Relaxed structures from a DFT study of a free-standing (101) film of 6 cation layers cut from tetragonal (P42/nmc) Hf0.5Zr0.5O2; indexed on a 3.6 × 3.6 × 5.2 Å cell, Hf and Zr in alternate planes, 1×2 cell, bare, doped with 1 Si for Hf per 90 Å² cell

They can include metastable forms, forms that only their symmetry keeps from distorting, and reference structures, such as a clean host or a free molecule. Many lattices were held, and may come from another functional. Learned potentials proposed many of the starting structures, and made any amorphous part.

A film (23 Hf, 96 O, 1 Si and 24 Zr atoms), relaxed in r2SCAN+rVV10:
144
Lattice="7.1594 0 0 7.1594 12.5941 0 0 0 30.7" pbc="T T F"
O 10.394 6.441 7.014
O 0.251 0.184 7.074
O 3.654 0.245 7.217
O 7.051 6.569 7.221
O 5.318 3.705 7.368
O 8.777 3.726 7.362
O 9.063 10.02 7.357
O 12.608 9.979 7.387
Hf 3.444 4.667 8.02
Hf 7.05 4.661 7.958
Zr 9.091 7.671 8.036
Hf 10.824 10.929 7.998
Hf 7.277 10.965 8.031
Zr 1.656 1.377 8.057
Zr 5.18 1.482 8.1
Zr 5.559 7.82 8.127
O 3.464 2.447 8.564
O 10.812 8.544 8.678
O 7.285 8.673 8.683
O 7.072 2.182 8.773
O 5.132 5.896 8.863
O 8.986 12.1 8.937
O 12.659 12.142 8.853
O 8.941 5.822 8.959
O 7.007 4.438 9.957
O 10.834 10.737 10.028
O 7.199 10.734 10.115
O 3.534 4.448 10.162
O 1.837 1.642 10.32
O 5.154 1.637 10.288
O 5.469 7.995 10.329
O 9.009 7.963 10.381
Hf 7.09 2.497 10.912
Hf 3.494 2.59 10.889
Zr 5.395 5.642 10.927
Hf 7.255 8.866 10.927
Hf 10.808 8.86 10.932
Zr 12.524 11.981 10.935
Zr 8.972 5.698 11.009
Zr 8.893 12.015 10.994
O 7.11 0.399 11.195
O 7.163 6.514 11.556
O 10.777 6.583 11.551
O 3.561 0.077 11.808
O 5.523 3.718 11.826
O 8.675 3.749 11.8
O 9.026 10.118 11.825
O 12.545 10.107 11.827
O 3.511 2.444 12.882
O 7.228 8.639 12.968
O 10.792 8.671 13.014
O 7.117 2.042 13.23
O 5.361 5.888 13.277
O 8.98 5.923 13.277
O 8.557 12.344 13.339
O 12.884 12.315 13.354
Hf 7.148 6.76 13.836
Si 7.13 0.48 13.859
Hf 3.537 0.553 13.918
Zr 5.335 3.611 13.899
Zr 8.948 3.595 13.884
Hf 10.763 6.798 13.871
Zr 8.966 9.913 13.902
Zr 12.553 9.928 13.879
O 10.755 10.978 14.282
O 7.148 4.466 14.417
O 3.555 4.497 14.495
O 5.422 8.015 14.718
O 9.041 8.034 14.742
O 7.181 10.485 14.675
O 2.094 1.814 14.797
O 4.969 1.815 14.792
O 7.124 0.382 15.541
O 7.228 6.601 15.895
O 10.821 6.607 15.946
O 3.5 0.258 16.071
O 5.38 3.92 16.221
O 8.899 3.878 16.22
O 12.472 10.139 16.186
O 9.052 10.202 16.212
Hf 7.163 11.05 16.728
Zr 1.784 1.608 16.803
Zr 5.283 1.573 16.782
Hf 3.537 4.712 16.786
Hf 7.145 4.768 16.808
Zr 5.406 7.887 16.809
Zr 9.015 7.862 16.802
Hf 10.789 10.996 16.812
O 7.226 8.799 17.343
O 7.092 2.382 17.39
O 3.549 2.514 17.384
O 10.78 8.726 17.444
O 12.666 12.28 17.6
O 5.519 6.027 17.702
O 9.007 5.983 17.666
O 8.622 12.34 17.656
O 10.685 10.941 18.819
O 7.278 4.529 18.883
O 3.652 4.597 18.851
O 7.035 10.821 18.92
O 5.256 1.759 19.12
O 1.775 1.905 19.137
O 9.022 8.075 19.128
O 5.421 8.209 19.144
Hf 7.054 2.614 19.635
Zr 5.493 5.773 19.748
Hf 7.259 8.942 19.657
Zr 8.811 12.08 19.72
Zr 12.45 12.136 19.748
Hf 3.545 2.732 19.794
Zr 9.065 5.838 19.771
Hf 10.776 9.019 19.78
O 7.077 0.458 20.285
O 7.25 6.717 20.32
O 3.429 0.395 20.369
O 10.892 6.726 20.364
O 8.938 10.186 20.549
O 5.425 3.875 20.558
O 9.206 4.01 20.72
O 12.25 10.313 20.709
O 7.278 2.57 21.681
O 7.046 8.876 21.686
O 10.564 8.766 21.85
O 3.764 2.47 21.853
O 5.537 5.99 21.979
O 9.06 6.251 22.019
O 8.762 12.283 21.959
O 12.443 12.557 22.001
Hf 3.342 0.528 22.499
Hf 10.978 6.847 22.53
Hf 7.045 0.744 22.605
Hf 7.288 7.021 22.593
Zr 5.554 3.718 22.687
Zr 9.087 3.712 22.733
Zr 8.771 10.015 22.678
Zr 12.402 10.015 22.727
O 3.694 4.733 23.301
O 7.343 4.711 23.31
O 6.982 10.994 23.318
O 10.629 11.044 23.286
O 1.883 1.762 23.466
O 5.278 8.076 23.479
O 5.84 2.008 23.686
O 8.503 8.293 23.666

A film (23 Hf, 96 O, 1 Si and 24 Zr atoms), relaxed in r2SCAN+rVV10:
144
Lattice="7.1594 0 0 7.1594 12.5941 0 0 0 30.8" pbc="T T F"
O 0.279 0.146 7.013
O 3.708 0.24 7.119
O 6.959 6.48 7.055
O 10.573 6.523 7.06
O 5.269 3.696 7.323
O 8.856 3.736 7.294
O 9.096 9.996 7.316
O 12.611 10.015 7.303
Hf 7.071 4.639 7.92
Hf 3.467 4.668 7.941
Hf 7.273 10.929 7.948
Hf 10.858 10.953 7.933
Zr 1.653 1.368 7.997
Zr 5.193 1.485 8.043
Zr 5.537 7.719 8.003
Zr 9.129 7.754 8.016
O 7.261 8.631 8.533
O 3.472 2.335 8.622
O 7.085 2.267 8.588
O 10.849 8.573 8.664
O 5.257 5.843 8.838
O 8.853 5.855 8.832
O 12.691 12.161 8.818
O 9.024 12.108 8.873
O 3.499 4.449 10.006
O 7.086 4.431 9.974
O 7.228 10.717 10.027
O 10.858 10.742 9.97
O 1.721 1.649 10.277
O 5.294 1.678 10.256
O 5.499 7.966 10.26
O 8.992 7.984 10.256
Hf 7.1 2.556 10.844
Hf 3.495 2.565 10.854
Zr 5.386 5.679 10.888
Zr 8.973 5.679 10.887
Hf 10.827 8.846 10.861
Hf 7.241 8.857 10.854
Zr 8.947 11.977 10.925
Zr 12.517 11.967 10.88
O 10.765 6.636 11.39
O 7.142 0.237 11.495
O 3.576 0.261 11.504
O 7.182 6.487 11.575
O 5.311 3.779 11.72
O 8.892 3.768 11.716
O 9.097 10.08 11.747
O 12.527 10.071 11.758
O 7.096 2.34 12.916
O 3.52 2.392 12.924
O 7.248 8.663 12.872
O 10.799 8.651 13.011
O 5.288 5.922 13.212
O 9.072 5.895 13.197
O 8.945 12.222 13.25
O 12.518 12.218 13.258
Hf 3.579 0.524 13.808
Hf 7.152 0.496 13.785
Zr 8.939 3.645 13.819
Zr 5.382 3.654 13.799
Hf 7.182 6.727 13.812
Hf 10.748 6.799 13.779
Zr 8.953 9.886 13.834
Zr 12.552 9.911 13.842
O 7.162 4.604 14.017
O 7.181 10.76 14.419
O 10.752 10.771 14.438
O 3.579 4.378 14.64
O 1.74 1.773 14.686
O 5.304 1.799 14.692
O 5.653 8.014 14.714
O 8.807 7.969 14.71
O 7.07 0.289 15.822
O 10.819 6.708 15.772
O 3.541 0.322 15.871
O 7.196 6.283 16.076
O 5.737 4.031 16.212
O 8.576 3.987 16.194
O 8.969 10.138 16.151
O 12.537 10.16 16.168
Zr 1.766 1.605 16.748
Si 7.176 4.73 16.728
Hf 7.188 11.031 16.698
Hf 10.75 11.044 16.729
Zr 5.337 1.569 16.755
Hf 3.646 4.802 16.776
Zr 9.011 7.849 16.773
Zr 5.389 7.859 16.768
O 3.558 2.666 17.045
O 7.207 8.673 17.333
O 10.775 8.761 17.378
O 7.123 2.164 17.506
O 8.882 12.276 17.555
O 12.435 12.28 17.623
O 5.071 6.077 17.698
O 9.358 6.055 17.663
O 7.203 4.645 18.419
O 7.114 10.823 18.767
O 10.639 10.881 18.812
O 3.642 4.504 18.939
O 1.888 1.841 19.006
O 5.195 1.883 19.037
O 8.982 8.11 19.131
O 5.435 8.155 19.123
Hf 7.129 2.667 19.569
Hf 10.796 9.011 19.636
Zr 8.814 12.103 19.643
Zr 5.428 5.832 19.684
Zr 9.109 5.799 19.665
Hf 7.213 8.996 19.672
Zr 12.457 12.163 19.699
Hf 3.528 2.682 19.766
O 7.072 0.522 19.916
O 7.27 6.604 20.313
O 10.849 6.748 20.315
O 3.461 0.364 20.373
O 8.866 3.879 20.535
O 5.651 3.989 20.542
O 8.792 10.227 20.578
O 12.458 10.312 20.59
O 7.167 2.404 21.665
O 7.002 8.76 21.742
O 10.649 8.875 21.668
O 3.734 2.534 21.779
O 9.138 5.993 21.91
O 8.666 12.404 21.872
O 12.503 12.587 22.041
O 5.457 6.142 22.07
Hf 7.396 6.818 22.442
Hf 3.299 0.522 22.457
Hf 10.855 7.056 22.546
Zr 9.113 3.733 22.627
Zr 8.756 9.996 22.619
Zr 5.519 3.767 22.662
Zr 12.411 10.039 22.67
Hf 7.029 0.82 22.82
O 7.337 4.724 23.218
O 10.563 11.095 23.175
O 3.675 4.641 23.297
O 8.851 8.061 23.4
O 7.049 10.904 23.362
O 1.899 1.787 23.463
O 4.964 8.31 23.615
O 5.806 2.115 23.787

A film (23 Hf, 96 O, 1 Si and 24 Zr atoms), relaxed in r2SCAN+rVV10:
144
Lattice="7.1594 0 0 7.1594 12.5941 0 0 0 30.8" pbc="T T F"
O 0.26 0.146 7.017
O 6.935 6.465 7.031
O 3.719 0.226 7.101
O 10.575 6.522 7.056
O 5.259 3.692 7.313
O 8.853 3.728 7.289
O 9.09 9.991 7.309
O 12.612 10.011 7.295
Hf 7.062 4.635 7.911
Hf 3.464 4.663 7.928
Hf 7.269 10.921 7.941
Hf 10.857 10.947 7.929
Zr 1.643 1.372 7.994
Zr 5.192 1.469 8.031
Zr 5.533 7.708 7.988
Zr 9.132 7.758 8.01
O 7.258 8.613 8.525
O 3.47 2.315 8.616
O 7.077 2.271 8.577
O 10.85 8.576 8.653
O 5.258 5.837 8.833
O 8.838 5.858 8.817
O 12.679 12.15 8.819
O 9.029 12.108 8.862
O 3.488 4.443 9.986
O 7.085 4.429 9.969
O 7.232 10.706 10.013
O 10.846 10.737 9.971
O 8.994 7.984 10.248
O 1.711 1.648 10.268
O 5.295 1.674 10.252
O 5.492 7.963 10.255
Hf 3.491 2.561 10.841
Hf 7.094 2.558 10.835
Zr 5.386 5.682 10.881
Zr 8.968 5.677 10.872
Hf 7.238 8.848 10.853
Hf 10.826 8.841 10.858
Zr 8.947 11.966 10.914
Zr 12.509 11.965 10.88
O 10.76 6.625 11.383
O 7.141 0.22 11.493
O 3.57 0.264 11.493
O 7.181 6.494 11.561
O 5.302 3.782 11.71
O 8.893 3.769 11.708
O 9.085 10.073 11.748
O 12.529 10.07 11.751
O 7.09 2.336 12.902
O 3.521 2.394 12.914
O 7.232 8.66 12.875
O 10.801 8.644 12.999
O 5.289 5.926 13.207
O 9.063 5.902 13.191
O 8.95 12.217 13.247
O 12.507 12.217 13.252
Hf 3.574 0.532 13.804
Hf 7.151 0.491 13.767
Zr 8.94 3.647 13.805
Zr 5.375 3.656 13.789
Hf 7.179 6.725 13.819
Hf 10.744 6.795 13.774
Zr 8.948 9.893 13.835
Zr 12.557 9.902 13.834
O 7.159 4.598 14.003
O 10.755 10.748 14.447
O 7.176 10.772 14.41
O 3.574 4.392 14.624
O 1.744 1.778 14.673
O 5.298 1.797 14.678
O 5.642 8.012 14.72
O 8.806 7.98 14.706
O 7.084 0.303 15.805
O 10.798 6.714 15.773
O 3.527 0.317 15.868
O 7.202 6.274 16.052
O 5.73 4.037 16.198
O 8.57 3.977 16.193
O 8.948 10.158 16.159
O 12.556 10.155 16.17
Zr 1.764 1.62 16.74
Zr 5.327 1.571 16.735
Si 7.171 4.73 16.714
Hf 10.756 11.028 16.719
Hf 7.176 11.069 16.705
Hf 3.637 4.804 16.775
Zr 9.041 7.84 16.763
Zr 5.379 7.885 16.774
O 3.564 2.672 17.006
O 7.224 8.633 17.359
O 10.773 8.794 17.356
O 7.108 2.16 17.498
O 8.861 12.295 17.575
O 12.462 12.281 17.594
O 9.338 6.044 17.669
O 5.066 6.099 17.687
O 7.175 4.639 18.409
O 7.072 10.817 18.791
O 10.669 10.906 18.793
O 3.646 4.5 18.913
O 5.181 1.844 19.03
O 1.892 1.917 18.991
O 9.051 8.09 19.12
O 5.413 8.212 19.136
Hf 7.124 2.65 19.548
Zr 5.489 5.798 19.646
Hf 7.269 8.949 19.589
Zr 8.821 12.094 19.642
Zr 9.126 5.844 19.688
Hf 10.792 9.063 19.719
Zr 12.442 12.188 19.687
Hf 3.547 2.705 19.789
O 7.089 0.525 19.92
O 7.273 6.668 20.241
O 10.899 6.698 20.344
O 3.427 0.396 20.362
O 5.639 3.93 20.49
O 8.878 10.213 20.527
O 8.898 3.947 20.582
O 12.307 10.367 20.665
O 7.02 8.847 21.635
O 7.194 2.422 21.666
O 3.75 2.552 21.802
O 10.589 8.796 21.778
O 8.676 12.371 21.894
O 5.331 0.09 21.966
O 5.541 6.011 21.954
O 9.077 6.185 21.961
Hf 3.307 0.537 22.45
Hf 10.976 6.866 22.487
Hf 7.317 6.988 22.499
Zr 5.588 3.739 22.624
Zr 9.087 3.748 22.645
Zr 8.737 10.028 22.617
Zr 12.395 9.996 22.67
Hf 7.017 0.789 22.8
O 3.687 4.747 23.226
O 7.353 4.706 23.249
O 10.607 11.098 23.187
O 6.97 10.977 23.318
O 1.912 1.805 23.45
O 5.238 8.104 23.459
O 8.551 8.267 23.563
O 5.831 2.103 23.783
